| crystal | symmetry | functional | total magnetic moment per atom [μB/atom] |
|---|---|---|---|
| Ba2CrTaO6 | Fm-3m | r2SCAN+U | 0.00 |
| C12H28N6NiS2 | P-1 | r2SCAN+rVV10 | 0.04 |